First-principles data

| Crystal | Case | Theory | Remark | Result |
|---|---|---|---|---|
| HfO2, polar orthorhombic Pca21 structure, O sublattice 4.69% vacant with no charge compensation | no applied stress, Hf32O61 model cell, single-domain crystal, axis convention: 1 the longest axis, 3 parallel to P on the fluorite-referenced branch | r²SCAN+rVV10 | not checked against measurements | stiffness matrix element C11 401 GPa; stiffness matrix element C22 394 GPa; stiffness matrix element C33 356 GPa; stiffness matrix element C23 122 GPa; stiffness matrix element C13 114 GPa; stiffness matrix element C12 154 GPa |
| InGaZnO4 in the amorphous state | Ga atom (neighbours O at 1.82, 1.85, 1.89 and 1.95 Å; nearest metal Ga at 3.03 Å; 2.82 Å from the defect) at interstitial H (charge 0; as H on metal; nearest metals Zn at 1.7 Å, Ga at 2.2 Å, Zn at 2.8 Å, Ga at 2.8 Å and Ga at 3.0 Å) | r2SCAN | a learned potential made the glass; this method's Ga and In couplings were 30 to 70% too small in two measured radicals; the isotropic part lacks core polarization; this form is never the stable one in HSE06 | ⁶⁹Ga isotropic hyperfine coupling constant -46.4 MHz; principal ⁶⁹Ga hyperfine coupling constant of smallest magnitude -44.1 MHz; intermediate-magnitude ⁶⁹Ga A-tensor principal component -47.3 MHz; ⁶⁹Ga hyperfine principal value (largest in magnitude) -47.7 MHz |